DFT results

Formula  Symmetry  System  Theory  Remark  Formation energy [eV per atom]
BaTaS3  P6_3/mmc, #194  -  PBEsol  -  -1.57
Bi2BrI5  -  two-dimensional structure  PBE+D3(BJ)  doubtful: it includes the strain energy of another functional's geometry  -0.74
RhAsSe3  C2/m  -  rev-vdW-DF2  -  -0.27
NiCu9  P-6m2, #187  -  WC  doubtful: it includes the strain energy of another functional's geometry  0.01